Formula & Space group & Functional & Remark & Result \\
\hline
rhombohedral Hf$_{3}$Zr$_{2}$N$_{5}$ & R-3m & PET-OMat-S (machine-learned potential) & - & C$_{44}$ 166.9 GPa; Voigt-Reuss-Hill Poisson ratio ν$_{VRH}$ 0.266 \\
ScLaBiAlO6 & R3 & MACE-MPA-0+D3(BJ) (machine-learned potential) & - & C$_{44}$ 79.71 GPa; highest Γ-point phonon frequency of the simulation cell 698.6 cm⁻¹; Voigt-Reuss-Hill Poisson ratio ν$_{VRH}$ 0.270; polycrystalline longitudinal elastic wave velocity v$_{l}$ 5.974 km/s; polycrystalline transverse sound velocity 3.355 km/s; Θ$_{D}$ (elastic) 482.4 K \\
trigonal GaAlNP & P3m1 & PBEsol & doubtful & C$_{44}$ 49.20 GPa; Voigt-Reuss-Hill Poisson ratio ν$_{VRH}$ 0.286; theoretical Vickers hardness (H$_{v}$, empirical model) 8.254 GPa; polycrystalline longitudinal elastic wave velocity v$_{l}$ 6.922 km/s; polycrystalline transverse sound velocity 3.787 km/s; Θ$_{D}$ (elastic) 505.0 K \\
trigonal LiGaSSe & P3m1 & MACE-MPA-0 (machine-learned potential) & - & C$_{44}$ 17.93 GPa; Voigt-Reuss-Hill Poisson ratio ν$_{VRH}$ 0.298; polycrystalline longitudinal elastic wave velocity v$_{l}$ 4.548 km/s; polycrystalline transverse sound velocity 2.438 km/s; Θ$_{D}$ (elastic) 308.7 K \\
rhombohedral ZrWTi$_{2}$C$_{4}$ & R-3m & PET-OMat-S (machine-learned potential) & - & C$_{44}$ 193.9 GPa; Voigt-Reuss-Hill Poisson ratio ν$_{VRH}$ 0.221; polycrystalline longitudinal elastic wave velocity v$_{l}$ 7.924 km/s; polycrystalline transverse sound velocity 4.742 km/s; Θ$_{D}$ (elastic) 704.1 K \\
rhombohedral ScGaIn$_{2}$O$_{6}$ & R3 & LDA & - & C$_{44}$ 72.54 GPa; highest Γ-point phonon frequency of the simulation cell 636.1 cm⁻¹; Voigt-Reuss-Hill Poisson ratio ν$_{VRH}$ 0.329; polycrystalline longitudinal elastic wave velocity v$_{l}$ 6.767 km/s; polycrystalline transverse sound velocity 3.419 km/s; Θ$_{D}$ (elastic) 508.5 K \\
tetragonal Sc$_{2}$PCl$_{3}$ & P4/mmm & PET-MAD-S 1.6 (machine-learned potential) & - & C$_{44}$ 24.70 GPa; highest Γ-point phonon frequency of the simulation cell 282.1 cm⁻¹ \\
hexagonal TaMnFe$_{4}$ & P6$_{3}$mc & MACE-MPA-0 (machine-learned potential) & - & C$_{44}$ 75.27 GPa; Voigt-Reuss-Hill Poisson ratio ν$_{VRH}$ 0.257 \\
rhombohedral Ge$_{3}$Si$_{3}$N$_{8}$ & R-3m & PET-OMAD-S (machine-learned potential) & - & C$_{44}$ 188.5 GPa; Voigt-Reuss-Hill Poisson ratio ν$_{VRH}$ 0.188; theoretical Vickers hardness (H$_{v}$, empirical model) 31.84 GPa; polycrystalline longitudinal elastic wave velocity v$_{l}$ 10.10 km/s; polycrystalline transverse sound velocity 6.258 km/s; Θ$_{D}$ (elastic) 983.1 K \\
In2Ga6Se5S3 & P3m1 & MACE-MPA-0+D3(BJ) (machine-learned potential) & - & C$_{44}$ 11.71 GPa; Voigt-Reuss-Hill Poisson ratio ν$_{VRH}$ 0.253 \\
hexagonal LaRu$_{3}$GeSi & P-6c2 & MACE-MPA-0 (machine-learned potential) & doubtful & C$_{44}$ 57.25 GPa; Voigt-Reuss-Hill Poisson ratio ν$_{VRH}$ 0.339 \\
trigonal Ga$_{2}$AlP$_{2}$Sb & P3m1 & PET-OMat-S (machine-learned potential) & - & C$_{44}$ 31.87 GPa; Voigt-Reuss-Hill Poisson ratio ν$_{VRH}$ 0.258; theoretical Vickers hardness (H$_{v}$, empirical model) 5.429 GPa; polycrystalline longitudinal elastic wave velocity v$_{l}$ 5.184 km/s; polycrystalline transverse sound velocity 2.962 km/s; Θ$_{D}$ (elastic) 341.4 K \\